S_O near the amorphous HfO2/WS2 monolayer heterointerface, 1.3 Å deep in the a-HfO2 layer measured from interface 1, bonded to 3 Hf by HISS (remark: one site in one model; a metastable level in HSE06; includes a wider rearrangement of the stack; the same calculation in HSE06 missed its lab check) -> (+2/+1) charge transition level above the VBM of monolayer WS2 1.23 eV